Task: estimate the r2SCAN+rVV10 with HSE06 band edges result for Si_Ga in CuAu-I ordered In0.5Ga0.5As.
Answer: transition level ε(0/+1) measured from the VBM 0.70 eV and transition level ε(0/+1) measured down from the CBM 0.00 eV

Q: What does r2SCAN+rVV10 give for a random alloy of Sn0.485Zr0.515Se2 (No. 164)?
A: The mean Sn–Se NN distance is 2.71 Å and the mean Zr–Se NN distance is 2.70 Å.